Simulation summary

Q: What does HSE06 give for AlCuMg2Se4 in I-42m?
A: The theoretical minimum direct energy gap is 2.77 eV.

Q: What does r2SCAN+U give for MnTaO4 in P-1?
A: The theoretical minimum direct energy gap is 1.36 eV and the theoretical energy gap including spin-orbit interaction is 1.35 eV.

Q: What does r2SCAN give for SrAl4O7 in C2/c?
A: The theoretical minimum direct energy gap is 4.47 eV.
Measurements on SrAl4O7 (C2/c) find an optical gap of 5.11 eV (powder, doped with 15% Dy3+, combustion synthesis, UV absorption).

Task: estimate the HSE06 result for AgGaSe3Zn in Cm.
Answer: theoretical minimum direct energy gap 1.14 eV